Within B3LYP-D4/C-PCM with no outer waters, the [Fe(C₃H₇NO₂)(OH)(H₂O)₄]2+ cation in aqueous media (octahedral, sextet, ligand bound by 1 carboxyl O, protonated at amine N; ligand, in any protonation state: L-alaninate) is found to have a highest harmonic wavenumber of 3815 cm-1.

Within HSE06 ΔSCF on r²SCAN+rVV10 geometries, a C atom (bonded to 3 H and O; one of 4 alike) of intact adsorbed Hf(OMe)4 on Si(100)-(2×1), with one OH and one H on each dimer, and every OH on the same side of the row (coverage 0.85 per nm²) (remark: not checked against measurements) is found to have a core-level C 1s binding-energy shift (relative to C bonded to 3 H and O in gaseous Hf(OMe)4) of -1.14 eV.

Complex of one Zr atom on an Si site and one Si vacancy in Si1 Zr1 (#63) was studied in RPBE + transition-state theory with r²SCAN vibrations (remark: the same calculation in r2SCAN missed its lab check on diffusion in compounds), where its log10 of the defect's own diffusion coefficient in cm²/s at 300 °C (along a) equals -32.9.

Cd_Al in alpha-Al₂O₃ (#167) was studied in HSE06 hybrid DFT (remark: this charge state isn't settled), where its distance from the Cd atom to its nearest neighbour, O (charge +1) equals 2.03 Å, its displacement of the Cd atom from the lattice site (charge +1) equals 0.07 Å, its distance from the Cd atom to its nearest neighbour, O (charge -1) equals 2.04 Å and its displacement of the Cd atom from the lattice site (charge -1) equals 0.29 Å.

Gd_Zr in zircon (ZrSiO₄) (Δμi = 0 for all elements, relative to the elemental phases) was studied in HSE06 hybrid DFT (remark: a lower state may be missing; a hybrid suits this metal reservoir poorly; the guest's 4f shell is frozen; not checked against measurements), where its formation energy with Fermi level in mid gap equals 0.82 eV, its most stable charge with Fermi level in mid gap equals -1 e, its formation energy with Fermi level at valence band top (charge +1) equals 3.29 eV and its formation energy with Fermi level at valence band top (charge -1) equals 4.05 eV.

Within DFT (PBEsol), oxygen atoms inserted at random interstitial positions in Ir (#225) (c = 12.0/100 per lattice site) is found to have a typical distance from O to the nearest O of 2.81 Å, a typical distance from O to the nearest Ir of 1.97 Å and a typical distance from Ir to the nearest Ir of 2.58 Å.

Within ωB97M-V//ωB97X-D3(BJ), the gas-phase dissociative electron attachment e⁻ + InMe(OMe)2 → In(OMe)2 + CH3⁻ (remark: not checked against measurements) is found to have a thermochemical threshold energy at 0 K of 2.60 eV.

The reaction Ru(dmbd)(CO)3 → C9H9O3Ru* + H* (by C-H scission; Ru(dmbd)(CO)3 = tricarbonyl(2,3-dimethylbutadiene)ruthenium) on Co (0001), bare (0.84 nm² supercell) was studied in r²SCAN+rVV10 (remark: this method missed its lab check on barriers; crowded by its periodic images), where its activation barrier (from the adsorbed state) equals 0.57 eV and its transition-state energy (relative to the separated reactants) equals -2.24 eV.

Within r²SCAN on HSE06 geometries, Co_Hf in monoclinic HfO₂ (charge -1, spin 2, about C1 symmetry, nucleus: Hf with 7 O at 2.04 to 2.26 Å, 3.81 Å from the atom with the most spin) (remark: hardly checked against measurements for such a metal; the isotropic part lacks core polarization) is found to have an isotropic ¹⁷⁷Hf hyperfine coupling a of 6.44 MHz and an axial ¹⁷⁷Hf hyperfine coupling b (A∥ = a + 2b) of 0.53 MHz.

Co-substituted polar orthorhombic HfO₂ with Co on 9.38% of cation sites and 4.69% of the O sites vacant to compensate it (zero stress, single Hf₂₉Co₃O₆₁ SQS, single domain, axis 1 ∥ long axis, axis 3 ∥ P (fluorite reference)) was studied in r2SCAN meta-GGA (remark: not checked against measurements), where its elastic constant C11 equals 335 GPa, its elastic constant C22 equals 373 GPa, its elastic constant C33 equals 376 GPa, its elastic constant C23 equals 127 GPa, its elastic constant C13 equals 111 GPa and its elastic constant C12 equals 135 GPa.

Within r²SCAN with HSE06 band edges, Pt_Zr in O2 Zr1 (#137) (at the chemical-potential limit giving the lowest formation energy, Δμ(Pt) = 0 eV, Δμ(Zr) = -8.96 eV (elemental references)) (remark: not checked against measurements) is found to have a formation energy with Fermi level at valence band top (charge +5) of -4.25 eV, a formation energy with Fermi level at valence band top (charge +4) of -3.59 eV, a formation energy with Fermi level at valence band top (charge +3) of -2.75 eV, a formation energy with Fermi level at valence band top (charge +2) of -0.98 eV, a formation energy with Fermi level at valence band top (charge +1) of 0.20 eV and a formation energy with Fermi level at valence band top (charge 0) of 1.87 eV.

An O atom (bonded to 2 In and 1 Ga; 3.05 Å from the defect) at interstitial H (charge +1; as a hydroxyl; nearest metals Zn at 2.3 Å, Ga at 2.4 Å, Zn at 2.8 Å, In at 3.0 Å and Ga at 3.1 Å) in amorphous InGaZnO₄ (a-InGaZnO₄) was studied in LAK on r²SCAN geometries (remark: such values missed their lab check; a learned potential made the glass; the structure isn't a minimum in HSE06; includes a lasting rearrangement of the glass), where its quadrupole coupling C_Q of ¹⁷O equals 4.79 MHz.